Relaxed structures from a DFT study of these cases:
- an O vacancy with added F near the interface of SiO2 on GaN(1-100)
- an O vacancy near the interface of SiO2 on GaN(1-100)

They can include metastable forms and reference structures, such as a clean host or a free molecule. Learned potentials proposed many of the starting structures, and made any amorphous part.

A periodic cell (FGa80H4N80O69Si35, net moment 1 μB), relaxed in r2SCAN:
269
Lattice="12.7344 0 0 0 10.3688 0 -0.7418 0.9081 25.2844" pbc="T T T"
N 10.887 4.724 0.397
Ga 10.899 2.751 0.581
N 4.572 4.86 0.636
Ga 10.927 7.956 0.636
Ga 1.387 8.061 0.604
N 10.845 9.91 0.637
N 1.46 10.051 0.589
Ga 1.399 2.813 0.673
N 7.707 4.632 0.687
N 1.392 4.766 0.659
Ga 7.728 8.035 0.675
Ga 4.589 2.902 0.796
Ga 4.545 8.08 0.798
N 4.619 10.034 0.816
Ga 7.726 2.719 0.931
N 7.693 10.003 0.889
Ga 12.515 0.257 1.484
Ga 9.331 5.382 1.531
Ga 12.475 5.442 1.456
N 12.505 2.207 1.56
Ga 2.961 5.498 1.592
N 9.331 7.33 1.603
N 12.54 7.394 1.576
Ga 9.339 0.231 1.711
Ga 2.982 0.3 1.682
N 9.398 2.175 1.712
N 2.976 2.251 1.672
Ga 6.167 5.445 1.652
N 2.915 7.44 1.666
N 6.155 7.388 1.675
Ga 6.145 0.285 1.827
N 6.108 2.224 1.824
N 12.493 4.802 3.336
Ga 12.501 2.84 3.402
N 2.962 4.825 3.428
N 9.333 4.791 3.404
Ga 9.332 7.988 3.442
Ga 12.519 8.023 3.41
N 12.518 9.988 3.361
Ga 9.359 2.839 3.508
Ga 2.958 2.87 3.493
N 6.144 4.816 3.489
Ga 2.934 8.041 3.493
Ga 6.149 8.017 3.512
N 9.336 9.945 3.511
N 2.959 9.998 3.489
Ga 6.141 2.868 3.599
N 6.139 9.965 3.599
Ga 1.34 5.445 4.327
Ga 10.931 5.435 4.328
Ga 7.758 0.243 4.446
Ga 10.949 0.24 4.361
Ga 1.344 0.264 4.357
Ga 4.532 0.263 4.449
N 1.347 2.22 4.366
N 4.528 2.217 4.449
N 7.765 2.202 4.44
N 10.95 2.196 4.394
Ga 7.757 5.438 4.384
Ga 4.538 5.458 4.395
N 1.346 7.395 4.394
N 4.534 7.403 4.413
N 7.751 7.382 4.411
N 10.935 7.383 4.356
Ga 1.352 2.849 6.204
Ga 10.921 2.843 6.22
N 1.351 4.804 6.18
N 4.548 4.807 6.232
N 7.742 4.799 6.226
N 10.913 4.797 6.182
Ga 1.358 8.028 6.23
Ga 10.92 8.023 6.193
N 1.358 9.986 6.198
N 10.928 9.978 6.201
Ga 7.75 2.845 6.264
Ga 4.541 2.854 6.266
Ga 4.539 8.03 6.256
Ga 7.737 8.024 6.251
N 4.538 9.981 6.264
N 7.74 9.975 6.268
N 2.938 2.205 7.136
N 12.504 2.205 7.132
Ga 2.939 5.446 7.127
Ga 9.337 5.435 7.143
Ga 12.496 5.438 7.121
N 9.342 7.386 7.143
N 12.495 7.386 7.128
Ga 9.345 10.618 7.146
Ga 12.51 10.622 7.125
N 6.147 2.208 7.165
N 9.341 2.205 7.174
Ga 6.149 5.441 7.152
N 2.948 7.396 7.177
N 6.134 7.391 7.174
Ga 2.939 10.618 7.152
Ga 6.136 10.618 7.164
Ga -0.246 2.843 8.956
Ga 2.951 2.845 8.956
Ga 6.147 2.849 8.994
Ga 9.321 2.847 9.012
N -0.249 4.792 8.967
N 2.945 4.801 8.962
N 6.151 4.803 8.996
N 9.326 4.796 8.988
Ga -0.24 8.033 8.96
Ga 2.947 8.025 9.04
Ga 6.122 8.025 9.024
Ga 9.338 8.028 8.976
N -0.229 9.983 8.952
N 2.952 9.976 8.982
N 6.131 9.977 8.991
N 9.331 9.984 8.979
N 1.352 2.186 9.837
N 4.547 2.188 9.874
N 10.916 2.211 9.923
Ga 7.749 5.421 9.94
Ga 10.908 5.427 9.929
Ga 1.343 5.46 9.867
Ga 4.542 5.457 9.88
N 1.317 7.395 9.891
N 7.747 7.373 9.88
N 10.926 7.378 9.914
Ga 1.361 10.589 9.896
Ga 4.537 10.588 9.924
Ga 7.724 10.633 9.88
Ga 10.932 10.621 9.883
N 7.723 2.223 9.957
N 4.537 7.404 10.014
Ga 1.349 2.87 11.609
Ga 4.541 2.864 11.662
N 1.355 4.826 11.709
N 4.532 4.815 11.7
Ga 7.783 8.045 11.673
Ga 10.963 8.017 11.735
N 1.372 9.939 11.713
N 7.722 9.995 11.684
N 10.948 9.966 11.693
Ga 7.699 2.853 11.815
Ga 10.923 2.86 11.753
N 7.764 4.793 11.806
N 10.889 4.806 11.786
Ga 1.405 7.975 11.82
N 4.537 9.961 11.757
Ga 4.571 8.018 11.943
N 2.926 2.225 12.512
Ga 2.95 5.628 12.521
N -0.181 2.15 12.602
N 9.327 2.166 12.633
Ga 9.336 10.602 12.575
N 6.068 2.162 12.743
Ga -0.233 5.396 12.713
Ga 6.132 5.419 12.671
N 6.3 7.358 12.694
N 9.355 7.439 12.651
Ga -0.204 10.535 12.666
Ga 2.936 10.55 12.708
Ga 6.14 10.554 12.692
Ga 9.333 5.459 12.811
N -0.243 7.337 12.844
N 3.426 7.265 13.388
H 9.367 2.439 13.617
Si 2.852 2.742 14.138
F 2.799 4.392 14.116
Si -0.017 2.779 14.221
O -0.177 4.367 14.227
O 5.916 4.45 14.202
O 6.174 9.573 14.232
O 9.295 9.81 14.184
H 2.882 10.321 14.216
Si 5.744 2.873 14.336
Si 6.496 8.005 14.344
Si 9.331 8.213 14.257
O -0.162 9.621 14.25
Si 12.244 8.069 14.469
O 9.414 4.999 14.581
O 1.462 2.34 14.801
O 4.234 2.446 14.852
O 7.971 7.663 14.938
O 10.707 7.746 14.936
O 11.612 1.946 15.042
Si 3.879 7.37 15.067
O 5.484 7.126 15.231
O 6.621 2.169 15.456
O 0.294 7.344 15.685
O 3.743 8.84 15.794
O 3.128 6.262 15.985
Si 9.318 4.707 16.162
O 7.86 4.134 16.548
Si 11.339 2.297 16.596
O 10.349 3.54 16.605
Si 7.239 2.692 16.852
O 8.238 1.478 17.13
O 9.585 5.886 17.228
O 0.009 2.719 17.26
Si 0.185 7.516 17.314
O 10.76 1.023 17.401
Si 3.943 9.13 17.383
O 0.472 9.095 17.54
Si 2.899 6.35 17.596
O 2.842 10.274 17.727
O 1.319 6.515 17.902
O 6.268 2.887 18.112
O 11.554 7.201 18.103
O 3.669 7.687 18.094
O 5.338 9.61 18.07
Si 9.348 1.093 18.198
O 3.508 5.06 18.345
Si 1.449 9.944 18.491
Si 10.159 6.538 18.584
Si 0.426 2.468 18.802
O 8.992 10.072 18.855
O 0.759 0.912 19.03
O 1.684 3.379 19.092
O 9.026 7.558 19.106
O 9.423 2.28 19.3
O 4.168 2.725 19.513
Si 3.118 3.938 19.452
Si 5.761 2.5 19.59
O 1.818 8.98 19.709
Si 5.664 9.796 19.672
O 11.969 2.932 19.77
O 6.085 0.965 19.936
O 10.443 5.604 19.906
Si 8.582 8.897 19.864
O 6.969 8.915 20.103
Si 10.593 2.411 20.419
O 4.329 9.477 20.561
O 6.439 3.39 20.767
O 10.867 0.92 20.949
O 3.068 4.572 20.929
O 3.245 7.154 20.911
Si 2.911 8.717 20.852
O 8.152 5.362 21.127
O 5.428 5.763 21.221
O 9.445 9.083 21.237
Si 9.755 5.102 21.298
O 10.081 3.519 21.47
Si 6.692 4.786 21.538
Si 3.834 5.827 21.561
O 12.072 8.999 21.77
Si 10.725 9.921 21.799
O 2.08 9.123 22.168
O 10.333 5.792 22.683
Si 0.593 9.292 22.791
O 3.455 5.79 23.144
O 0.33 10.884 23.098
O 6.723 4.696 23.161
O 10.545 10.445 23.311
O 2.633 0.916 23.833
O 8.214 11.062 23.81
O 8.263 6.642 23.937
O 5.428 11.098 23.872
Si 9.87 6.491 24.082
O 5.62 6.83 24.109
Si 1.096 1.306 24.249
Si 6.898 5.877 24.242
O 0.541 8.437 24.157
Si 9.747 1.056 24.277
O 10.09 2.622 24.351
O 0.781 2.869 24.353
Si 4.033 6.642 24.375
O 10.439 7.949 24.351
Si 6.862 1.19 24.531
Si 4.032 1.327 24.491
O 4.08 2.923 24.536
O 3.475 8.125 24.514
H 7.017 8.753 24.451
O 6.956 2.763 24.652
H 0.685 6.017 24.979

A periodic cell (FGa80H4N80O69Si35, charge -1), relaxed in r2SCAN:
269
Lattice="12.7344 0 0 0 10.3688 0 -0.7418 0.9081 25.2844" pbc="T T T"
N 10.882 4.732 0.388
Ga 10.895 2.759 0.577
N 4.571 4.869 0.645
Ga 10.923 7.963 0.631
Ga 1.382 8.069 0.608
N 10.841 9.919 0.634
N 1.458 10.06 0.585
Ga 1.395 2.821 0.671
N 7.701 4.642 0.684
N 1.389 4.774 0.655
Ga 7.721 8.044 0.667
Ga 4.586 2.911 0.798
Ga 4.541 8.089 0.799
N 4.617 10.043 0.811
Ga 7.721 2.728 0.926
N 7.689 10.012 0.881
Ga 12.511 0.265 1.485
Ga 9.327 5.391 1.528
Ga 12.471 5.449 1.454
N 12.501 2.215 1.554
Ga 2.956 5.506 1.596
N 9.324 7.338 1.589
N 12.534 7.401 1.57
Ga 9.334 0.24 1.708
Ga 2.979 0.308 1.682
N 9.393 2.184 1.705
N 2.972 2.259 1.668
Ga 6.165 5.454 1.659
N 2.912 7.448 1.662
N 6.152 7.397 1.669
Ga 6.142 0.293 1.825
N 6.106 2.232 1.82
N 12.486 4.808 3.327
Ga 12.495 2.846 3.4
N 2.956 4.831 3.424
N 9.324 4.797 3.393
Ga 9.321 7.995 3.432
Ga 12.512 8.028 3.408
N 12.512 9.994 3.355
Ga 9.351 2.846 3.505
Ga 2.953 2.876 3.494
N 6.138 4.822 3.486
Ga 2.931 8.048 3.494
Ga 6.145 8.024 3.51
N 2.956 10.005 3.483
N 9.327 9.952 3.502
Ga 6.135 2.875 3.599
N 6.134 9.972 3.591
Ga 1.334 5.45 4.327
Ga 10.921 5.44 4.323
N 10.922 7.387 4.334
Ga 7.751 0.25 4.446
Ga 10.941 0.246 4.357
Ga 1.34 0.268 4.357
N 1.341 2.224 4.357
N 4.524 2.223 4.443
N 7.759 2.208 4.435
N 10.942 2.201 4.384
Ga 7.751 5.444 4.385
Ga 4.532 5.464 4.397
N 1.341 7.4 4.38
N 4.532 7.408 4.403
N 7.745 7.388 4.401
Ga 4.528 0.269 4.45
Ga 10.911 2.846 6.216
Ga 1.346 2.851 6.203
N 1.343 4.805 6.168
N 4.542 4.809 6.224
N 7.732 4.802 6.217
N 10.897 4.798 6.165
Ga 1.353 8.027 6.226
Ga 7.727 8.028 6.25
Ga 10.902 8.027 6.176
N 1.355 9.986 6.188
N 10.916 9.982 6.187
Ga 7.739 2.85 6.267
Ga 4.534 2.858 6.268
Ga 4.537 8.033 6.254
N 4.535 9.984 6.257
N 7.731 9.98 6.261
N 2.932 2.204 7.127
N 12.494 2.204 7.114
Ga 2.932 5.447 7.128
Ga 9.325 5.438 7.142
Ga 12.482 5.438 7.109
N 9.331 7.389 7.133
N 12.473 7.384 7.081
Ga 9.336 10.62 7.145
Ga 12.503 10.623 7.114
N 6.139 2.211 7.162
N 9.331 2.207 7.166
Ga 6.139 5.445 7.157
N 2.948 7.396 7.154
N 6.131 7.396 7.167
Ga 2.936 10.616 7.155
Ga 6.129 10.621 7.172
Ga -0.253 2.835 8.948
N 12.462 4.781 8.937
Ga -0.263 8.029 8.917
N -0.239 9.98 8.927
Ga 2.943 2.842 8.959
Ga 9.308 2.848 9.013
Ga 6.133 2.852 9.003
N 2.937 4.795 8.95
N 6.139 4.805 8.99
N 9.306 4.796 8.977
Ga 2.947 8.012 9.036
Ga 6.115 8.028 9.033
Ga 9.327 8.027 8.977
N 2.958 9.968 8.972
N 6.128 9.983 8.991
N 9.322 9.984 8.969
N 1.341 2.164 9.814
N 1.282 7.382 9.783
N 4.537 2.186 9.88
N 10.905 2.204 9.908
Ga 7.731 5.423 9.947
Ga 10.895 5.419 9.917
Ga 1.321 5.452 9.854
Ga 4.527 5.468 9.892
N 7.742 7.377 9.884
N 10.917 7.37 9.887
Ga 1.358 10.567 9.888
Ga 4.531 10.581 9.942
Ga 7.718 10.636 9.886
Ga 10.931 10.616 9.87
N 7.712 2.227 9.957
N 4.547 7.415 10.009
Ga 1.33 2.855 11.591
Ga 4.511 2.897 11.668
Ga 10.917 2.851 11.743
N 1.3 4.778 11.666
N 4.498 4.843 11.702
Ga 1.5 7.886 11.733
Ga 7.789 8.046 11.688
Ga 10.989 8.001 11.715
N 1.387 9.896 11.685
N 7.725 9.999 11.688
N 10.955 9.951 11.668
Ga 7.679 2.864 11.823
N 7.735 4.803 11.807
N 10.857 4.794 11.767
N 4.54 9.958 11.774
Ga 4.547 8.013 12.022
Ga 2.877 5.846 12.434
N 2.906 2.218 12.505
N -0.197 2.11 12.588
N 9.316 2.164 12.621
N 9.38 7.439 12.641
Ga -0.183 10.491 12.638
Ga 9.351 10.6 12.557
Ga -0.244 5.376 12.679
Ga 6.086 5.446 12.684
N 6.336 7.373 12.739
Ga 2.923 10.54 12.713
Ga 6.138 10.558 12.706
N 6.052 2.173 12.752
Ga 9.313 5.46 12.803
N -0.236 7.314 12.808
H 9.367 2.433 13.605
N 3.634 7.2 13.557
Si 2.821 2.808 14.109
F 2.732 4.432 14.067
Si -0.036 2.758 14.198
O -0.247 4.34 14.198
O 5.945 4.466 14.217
Si 9.401 8.221 14.242
O -0.125 9.593 14.232
O 9.385 9.818 14.17
H 2.878 10.292 14.22
Si 5.722 2.896 14.34
O 6.236 9.594 14.255
Si 6.568 8.025 14.388
Si 12.296 8.034 14.43
O 9.364 4.982 14.578
O 1.447 2.358 14.786
O 4.199 2.509 14.838
O 10.763 7.724 14.928
O 11.613 1.918 15.046
O 8.058 7.7 14.955
Si 4.044 7.311 15.181
O 5.658 7.175 15.402
O 6.565 2.176 15.483
O 0.35 7.313 15.658
O 3.804 8.792 15.884
O 3.305 6.192 16.104
Si 9.291 4.694 16.156
Si 11.33 2.291 16.586
O 10.329 3.525 16.588
O 7.841 4.123 16.589
Si 7.21 2.681 16.867
O 8.222 1.47 17.13
O 9.577 5.873 17.223
O -0.011 2.727 17.272
Si 0.232 7.475 17.282
O 10.751 1.019 17.404
O 0.51 9.052 17.537
Si 3.974 9.109 17.453
Si 2.963 6.329 17.677
O 2.87 10.259 17.786
O 1.365 6.485 17.895
O 11.595 7.148 18.067
O 5.367 9.604 18.136
Si 9.339 1.102 18.195
O 6.258 2.843 18.152
O 3.687 7.684 18.206
O 3.54 5.052 18.475
Si 1.457 9.919 18.502
Si 10.182 6.532 18.558
Si 0.421 2.447 18.801
O 8.972 10.1 18.889
O 0.734 0.884 19.011
O 1.7 3.33 19.1
O 9.075 7.583 19.082
O 9.428 2.299 19.289
Si 3.115 3.894 19.52
Si 5.767 2.465 19.637
O 4.172 2.686 19.591
O 1.806 8.977 19.746
Si 5.683 9.767 19.734
O 11.983 2.921 19.792
O 10.439 5.608 19.898
Si 8.601 8.894 19.872
O 6.093 0.937 20.016
O 6.993 8.883 20.146
Si 10.59 2.417 20.416
O 4.345 9.422 20.612
O 6.457 3.373 20.795
O 3.197 7.111 20.94
Si 2.907 8.686 20.873
O 10.847 0.926 20.956
O 3.03 4.513 21.006
O 8.137 5.375 21.116
O 5.394 5.728 21.233
O 9.464 9.068 21.247
Si 9.743 5.112 21.285
O 10.07 3.529 21.463
Si 6.685 4.783 21.543
Si 3.801 5.79 21.591
O 12.081 9.008 21.771
Si 10.731 9.924 21.803
O 2.088 9.113 22.192
O 10.317 5.801 22.674
Si 0.598 9.295 22.797
O 0.334 10.889 23.096
O 6.733 4.706 23.166
O 3.439 5.777 23.177
O 10.549 10.449 23.316
O 2.632 0.93 23.828
O 8.213 11.069 23.804
O 8.256 6.662 23.936
O 5.425 11.109 23.865
Si 9.863 6.5 24.076
O 5.613 6.835 24.1
Si 1.095 1.315 24.248
Si 6.895 5.891 24.243
O 0.531 8.441 24.163
Si 9.745 1.063 24.275
O 10.088 2.629 24.345
O 0.776 2.877 24.349
O 10.437 7.957 24.343
Si 4.028 6.647 24.387
H 6.998 8.768 24.441
Si 6.86 1.198 24.526
Si 4.031 1.338 24.489
O 4.08 2.934 24.535
O 3.474 8.132 24.516
O 6.955 2.77 24.646
H 0.684 6.027 24.976

A periodic cell (FGa80H4N80O69Si35, net moment 1 μB), relaxed in r2SCAN:
269
Lattice="12.7344 0 0 0 10.3688 0 -0.7418 0.9081 25.2844" pbc="T T T"
N 10.896 4.709 0.406
Ga 10.907 2.736 0.59
N 4.577 4.844 0.627
Ga 10.934 7.94 0.647
Ga 1.394 8.046 0.606
N 10.852 9.895 0.641
N 1.466 10.036 0.592
Ga 1.406 2.798 0.681
N 7.715 4.616 0.693
N 1.399 4.751 0.663
Ga 7.74 8.019 0.689
Ga 4.596 2.886 0.8
Ga 4.552 8.063 0.801
N 4.625 10.018 0.822
Ga 7.735 2.703 0.943
N 7.7 9.988 0.898
Ga 12.522 0.241 1.492
Ga 9.341 5.367 1.543
Ga 12.484 5.427 1.467
N 12.513 2.191 1.567
Ga 2.969 5.482 1.593
N 9.343 7.315 1.618
N 12.55 7.379 1.582
Ga 9.349 0.215 1.721
Ga 2.988 0.285 1.689
N 2.984 2.236 1.678
N 9.408 2.159 1.721
Ga 6.172 5.429 1.654
N 2.922 7.424 1.669
N 6.162 7.372 1.68
Ga 6.151 0.269 1.835
N 6.114 2.209 1.83
N 12.505 4.787 3.344
Ga 12.511 2.825 3.41
N 2.972 4.811 3.431
N 9.348 4.775 3.414
Ga 12.531 8.008 3.42
N 12.528 9.972 3.369
Ga 9.373 2.824 3.518
Ga 2.967 2.856 3.5
N 6.153 4.802 3.492
Ga 2.942 8.026 3.5
Ga 6.159 8.001 3.52
Ga 9.35 7.972 3.459
N 9.351 9.929 3.522
N 2.967 9.983 3.495
Ga 6.15 2.853 3.606
N 6.149 9.949 3.607
Ga 1.351 5.429 4.336
Ga 10.946 5.42 4.342
Ga 1.352 0.249 4.367
Ga 10.964 0.224 4.376
N 1.357 2.205 4.375
N 7.776 2.187 4.445
N 10.963 2.18 4.407
Ga 4.547 5.444 4.399
Ga 7.769 5.423 4.388
N 1.355 7.38 4.409
N 4.541 7.388 4.421
N 7.763 7.367 4.416
N 10.955 7.369 4.381
Ga 4.54 0.248 4.455
Ga 7.771 0.228 4.451
N 4.537 2.202 4.456
Ga 1.361 2.835 6.212
Ga 10.939 2.829 6.232
N 1.363 4.79 6.191
N 4.558 4.795 6.24
N 7.76 4.785 6.232
N 10.935 4.784 6.198
Ga 1.368 8.017 6.246
Ga 10.951 8.008 6.224
N 1.367 9.972 6.211
N 10.948 9.962 6.221
Ga 4.551 2.842 6.27
Ga 7.766 2.831 6.268
Ga 4.546 8.017 6.263
Ga 7.757 8.01 6.253
N 4.545 9.967 6.274
N 7.758 9.961 6.276
N 2.948 2.193 7.146
Ga 2.949 5.433 7.134
Ga 6.164 5.428 7.148
Ga 12.516 5.426 7.141
N 6.161 2.195 7.166
N 9.355 2.192 7.184
N 12.518 2.19 7.154
Ga 9.355 5.421 7.15
N -0.205 7.376 7.195
N 2.952 7.383 7.201
N 6.149 7.377 7.168
N 9.363 7.372 7.156
Ga -0.209 10.604 7.151
Ga 2.946 10.607 7.157
Ga 6.15 10.606 7.159
Ga 9.362 10.605 7.154
Ga -0.231 2.833 8.974
Ga 2.958 2.836 8.961
Ga 6.166 2.839 8.989
Ga 9.34 2.835 9.017
N -0.225 4.789 8.997
N 2.953 4.792 8.979
N 6.169 4.792 9
N 9.349 4.784 9.001
Ga -0.19 8.015 9.041
Ga 6.145 8.016 9.002
Ga 9.365 8.017 8.983
N -0.209 9.965 8.991
N 2.954 9.967 8.995
N 6.144 9.966 8.989
N 9.349 9.972 8.993
Ga 2.954 8.021 9.054
N 1.367 2.175 9.862
N 4.562 2.183 9.871
N 10.93 2.2 9.945
Ga 4.56 5.443 9.865
Ga 7.768 5.41 9.937
Ga 10.925 5.417 9.947
Ga 1.362 5.455 9.898
N 7.763 7.361 9.872
Ga 1.374 10.578 9.926
Ga 4.55 10.59 9.901
Ga 7.737 10.625 9.876
Ga 10.942 10.61 9.905
N 7.738 2.213 9.961
N 4.551 7.39 9.99
N 10.947 7.369 9.952
N 1.391 7.396 10.073
Ga 1.351 2.865 11.623
Ga 4.567 2.844 11.654
N 1.362 4.827 11.743
N 4.558 4.8 11.7
Ga 7.777 8.04 11.652
N 4.536 9.968 11.738
N 7.719 9.986 11.684
N 10.945 9.96 11.729
Ga 7.715 2.841 11.812
Ga 10.929 2.853 11.77
N 7.783 4.783 11.813
N 10.903 4.8 11.811
Ga 4.584 8.032 11.848
Ga 10.947 8.011 11.767
N 1.382 9.944 11.768
Ga 1.389 8.018 11.99
N 2.944 2.243 12.52
Ga 2.981 5.508 12.522
N -0.17 2.154 12.628
N 6.254 7.349 12.638
Ga 9.324 10.592 12.596
N 6.08 2.151 12.745
N 9.333 2.156 12.652
Ga 6.157 5.399 12.662
N 9.322 7.43 12.668
Ga -0.215 10.546 12.699
Ga 2.961 10.584 12.705
Ga 6.142 10.55 12.678
Ga -0.234 5.39 12.752
Ga 9.342 5.45 12.821
N -0.253 7.335 12.911
N 3.126 7.357 13.163
H 9.364 2.434 13.635
Si 2.877 2.716 14.158
Si 0 2.779 14.246
F 2.849 4.379 14.15
O 5.927 4.441 14.2
O 6.091 9.557 14.215
O 9.176 9.793 14.202
H 2.915 10.384 14.216
Si 5.765 2.861 14.335
O -0.142 4.368 14.267
Si 6.389 7.986 14.284
Si 9.232 8.197 14.271
O -0.211 9.627 14.286
Si 12.16 8.084 14.519
O 9.484 5.023 14.597
O 1.483 2.333 14.819
O 4.26 2.424 14.869
Si 3.661 7.455 14.924
O 7.847 7.621 14.916
O 5.248 7.1 15.011
O 10.618 7.77 14.964
O 11.622 1.95 15.062
O 6.654 2.161 15.446
O 0.192 7.367 15.743
O 3.642 8.895 15.706
O 2.913 6.355 15.852
Si 9.364 4.717 16.172
O 7.902 4.134 16.508
Si 11.361 2.298 16.619
O 10.395 3.56 16.642
Si 7.27 2.705 16.836
O 8.246 1.478 17.138
O 9.597 5.894 17.249
O 0.047 2.692 17.267
Si 3.892 9.146 17.31
O 10.77 1.031 17.422
Si 0.115 7.565 17.365
Si 2.807 6.373 17.493
O 0.416 9.143 17.563
O 2.801 10.286 17.686
O 1.259 6.554 17.917
O 3.637 7.68 17.972
O 5.293 9.609 18.003
O 6.297 2.956 18.082
Si 9.35 1.078 18.208
O 3.433 5.058 18.183
O 11.5 7.269 18.179
Si 1.433 9.965 18.498
Si 10.127 6.539 18.628
Si 0.43 2.48 18.824
O 9.012 10.03 18.819
O 0.792 0.935 19.086
O 1.655 3.425 19.132
O 8.959 7.519 19.149
O 9.397 2.247 19.329
O 4.161 2.774 19.411
Si 3.112 3.989 19.371
Si 5.751 2.543 19.539
Si 5.634 9.83 19.605
O 11.939 2.933 19.749
O 1.825 8.965 19.678
O 6.067 0.999 19.838
O 10.443 5.593 19.928
Si 8.554 8.897 19.859
O 6.936 8.956 20.057
Si 10.585 2.392 20.428
O 4.304 9.552 20.51
O 6.402 3.402 20.752
O 3.127 4.65 20.833
Si 2.914 8.755 20.837
O 10.884 0.902 20.943
O 3.314 7.212 20.897
O 8.167 5.329 21.146
O 5.478 5.806 21.214
O 9.419 9.095 21.23
Si 9.768 5.081 21.323
O 10.09 3.496 21.488
Si 6.697 4.782 21.543
Si 3.882 5.872 21.534
O 12.061 8.985 21.772
Si 10.715 9.909 21.799
O 2.067 9.139 22.144
O 10.354 5.772 22.699
Si 0.585 9.289 22.79
O 3.48 5.797 23.109
O 0.325 10.879 23.102
O 6.705 4.676 23.164
O 10.54 10.436 23.308
O 2.636 0.897 23.836
O 8.217 11.049 23.816
O 8.272 6.607 23.93
O 5.433 11.082 23.88
Si 9.878 6.472 24.096
O 5.632 6.82 24.115
Si 6.902 5.856 24.248
O 0.549 8.429 24.153
Si 9.748 1.043 24.285
Si 1.101 1.293 24.255
O 10.094 2.608 24.357
O 0.79 2.857 24.358
Si 4.042 6.63 24.368
O 10.437 7.936 24.357
Si 6.866 1.176 24.542
Si 4.036 1.31 24.498
O 4.081 2.906 24.538
O 3.482 8.112 24.512
H 7.042 8.731 24.464
O 6.961 2.749 24.661
H 0.689 6 24.982
